Calculated properties

ωB97M-V//ωB97X-D3(BJ) predicts that gaseous Ru(OAc) (name: (acetato)ruthenium) has a Ru 5s character of the excess-electron orbital in the relaxed anion of 78 %, an O 2p character of the excess-electron orbital in the relaxed anion of 5 %, an excess-electron orbital weight outside the occupied free-atom shells (relaxed anion) of 13 % and a root-mean-square orbital radius r_rms of the excess electron (relaxed anion) of 2.3 Å. r2SCAN gives an O atom (bonded to 3 In; 3.13 Å from the defect) at an O vacancy holding one H (charge +1; as H on metal; the missing O was bonded to 2 In and 2 Ga; nearest metals Ga at 2.0 Å, In at 2.1 Å, Ga at 2.3 Å, In at 2.7 Å and Ga at 3.3 Å) in amorphous ternary oxide containing indium and gallium in a mole ratio of 3 to 1 (remark: such values missed their lab check; a learned potential made the glass) a ¹⁷O quadrupolar coupling constant C_Q of -3.46 MHz and a η_Q of 0.64.